With a mean-field microkinetic model on rev-vdW-DF2 (worse than guessing on published processes), we obtain for thermal ALD of MoSi2 on Si-terminated hexagonal MoSi2(10-11) from Mo((CH3)3CN)2(N(CH3)2)2, then SiHCl3, then H2 (doses: 10 Pa for 2 s then 100 Pa for 10 s then 100 Pa for 10 s, with 5 s purges) (remark: this model missed its lab check; growth from the precursor alone may be false; the model has no sink for the precursor's carbon, so any that stays limits growth; some by-products' volatility is assumed; saturation is unsure, as dense layers rebuild the surface; no growth of MoSi2, with solid Si3N4 favoured; that may be false, as this functional puts deposition too far uphill) a net Mo atom uptake per ALD cycle at 100 °C of 0.00 atoms/nm², a net Si atom uptake per ALD cycle at 100 °C of 0.00 atoms/nm², a net Mo atom uptake per ALD cycle at 300 °C of 0.00 atoms/nm², a net Si atom uptake per ALD cycle at 300 °C of 0.00 atoms/nm², a net Mo atom uptake per ALD cycle at 400 °C of 0.00 atoms/nm² and a net Si atom uptake per ALD cycle at 400 °C of 0.0089 atoms/nm².

Calculations on an O atom (of a hydroxyl; neighbours Ga at 1.87 Å (which has 4 O), Ga at 1.90 Å (4 O); H at 1.000 Å; 1.0 Å from the defect) at interstitial H (charge +1; as a hydroxyl; nearest metals Ga at 2.5 Å, Ga at 2.5 Å, Zn at 2.6 Å, In at 2.9 Å and In at 3.2 Å) in reduced-density amorphous InGaZnO₄ (ρ = 4.75 g cm⁻³) (broadening of 1 eV, energy axis shifted so the ZnO peak matches experiment) with r2SCAN with a full core hole (remark: not checked against measurements; a learned potential made the glass; the structure isn't a minimum in HSE06) yield an O K-edge peak absorption cross section (single peak) of 1.65 Mb.

Calculations on a defect pair of H in an interstitial position and Zr at the Y position in cubic Y₂O₃ (charge -1, spin 1/2, on the Y site with 6 O at a mean 2.28 Å, about C1 symmetry, nucleus: O with 4 Y at 2.24 to 2.31 Å, 4.08 Å from the atom with the most spin) with hybrid DFT (HSE06) yield a p-orbital spin population in the atom's PAW sphere of 0.009 electrons.

With DD-PBE0 on HSE06 geometries, we obtain for a defect pair of Mg at the Al position and Li at the Al position in aluminum nitride AlN (charge 0, spin 3/2, about Cs symmetry, nucleus: N with 3 Al at 1.89 to 1.92 Å and 1 Li at 2.12 Å, 3.46 Å from the atom with the most spin, mean of 2 alike) a ¹⁴N Fermi contact hyperfine constant of 6.10 MHz, a ¹⁴N anisotropic hyperfine constant b (A∥ = a + 2b) of 11.5 MHz, a ¹⁴N nuclear quadrupole coupling constant of 5.57 MHz and a Voronoi atomic spin population ρ of 0.735 electrons.

Calculations on an N atom (bonded to 2 C and Si, and to Hf of the surface) of intact adsorbed SiH3(NiPr2) on clean m-HfO₂(1̄11) (adsorbate coverage of 0.76 per nm²) with HSE06 ΔSCF on r2SCAN+rVV10 geometries (remark: not checked against measurements; at best metastable, as a reacted form is lower) yield a N 1s core-level shift with respect to gaseous SiH₃(NiPr₂) (its N bound to 2 C and Si) of -0.28 eV.

Calculations on the dissociation of adsorbed Ir(CH₂CHCH₂)₂ into adsorbed Ir(CH₂CHCH₂)(CH₂CHCH) and H on Ir(111) with harmonic transition-state theory on RPBE//rev-vdW-DF2 yield a log10(kf/s⁻¹) at 200 °C of 8.5, a log10(kf/s⁻¹) at 300 °C of 9.3, a log10(kf/s⁻¹) at 400 °C of 9.8 and a log10 of the backward rate constant in site⁻¹ s⁻¹ at 300 °C and unit coverages of 6.1.

With hybrid DFT (HSE06), we obtain for Fe at the Si position in zinc blende SiGe (an ordered alloy, charge -1, spin 5/2, about Td symmetry, nucleus: Fe with 4 Ge at 2.43 Å, part of the defect and with the most spin) (remark: the ground state is unsure) a Voronoi atomic spin population ρ of 3.894 electrons, an integrated s spin density inside the atomic PAW sphere of 0.030 electrons, a p-orbital spin population in the atom's PAW sphere of 0.123 electrons and an integrated d spin density inside the atomic PAW sphere of 3.436 electrons.

Calculations on a gain peak (mostly the O-H stretch of weakly hydrogen-bonded OH bonded to Si) in the infrared difference spectrum (after less before, reacting groups only, field normal to the surface, 20 cm-1 line width) of the step O-HfCl3* + MeNH2 → O-HfCl2(NHMe)* + HCl (earlier: HfCl4 binds at O-H and loses Cl as HCl) on (101) surface of α-cristobalite SiO₂ with 4.9 Q³ silanols/nm² (1.6 nm² supercell) with r2SCAN+rVV10 (remark: not checked against measurements; the product may have lower forms) yield an increase in IIR per cell, reported as one line of the same peak amplitude of 68 km/mol.